Simulation summary

With GGA-PBEsol, we obtain for a (10-10) slab of Ni2SbSc [P6_3/mmc] (7.2 Å thick film) an E_vac − EF of 3.7 eV.

With DFT-LDA, we obtain for a (101) slab of IrMg5Pd4 [P4/mmm] (9.3 Å thick film) an E_vac − EF of 3.7 eV.

Calculations on the (001) surface of NbSn2 [I4/mmm] (4.6 Å film) with GGA-PBEsol yield an E_vac − EF of 4.2 eV.

With GGA-PBEsol, we obtain for the (100) surface of In2Se5 [I4/m] (3.6 Å film) an E_vac − EF of 5.9 eV.

Calculations on a (11-20) slab of Au2Pt [P-3m1] (5.7 Å thick film) with vdW-DF2 yield an E_vac − EF of 5.1 eV.

With HSE, we obtain for a (110) slab of CuTaZn2 [P4/mmm] (5.9 Å thick film) an E_vac − EF of 4.2 eV.

With DFT-LDA, we obtain for a 2D sheet of S8SnTaW2 (remark: doubtful) an E_vac − EF of 6.0 eV.

Calculations on the (11-20) surface of Ag2Cu5 [R-3m] (6.7 Å film) with r²SCAN+D3(BJ)-ATM yield an E_vac − EF of 4.3 eV.

Calculations on a (110) slab of Ag5BiMg4 [P4/mmm] (9.5 Å thick film) with r²SCAN+D4+SOC yield an E_vac − EF of 4.0 eV.

Calculations on the (100) surface of HfTi2Si2 [P4/mbm] (6.9 Å film) with HSE yield an E_vac − EF of 4.0 eV.

With BEEF-vdW, we obtain for a (001) film of Ti2TaNb8 (about 12 Å thick (on the ordered crystal's own axes)) an E_vac − EF of 3.9 eV.

Calculations on a (001) slab of GeSi3W2 [P2_1/m] (7.9 Å thick film) with v2-sregTM yield an E_vac − EF of 4.9 eV.

With r²SCAN+D3(BJ)-ATM, we obtain for a (010) slab of AgRhSr4 [C2/c] (14.4 Å thick film) an E_vac − EF of 2.6 eV.

With GGA-PBEsol, we obtain for a (100) slab of BaGe4Pd4 [I4/m] (8.6 Å thick film) an E_vac − EF of 3.8 eV.

Calculations on the (100) surface of YScAg4 [Cmmm] (7.6 Å film) with GGA-PBEsol yield an E_vac − EF of 3.8 eV.

Calculations on a (010) slab of BaPd2SbSn [P2_1/m] (7.0 Å thick film) with r²SCAN+SOC yield an E_vac − EF of 3.6 eV.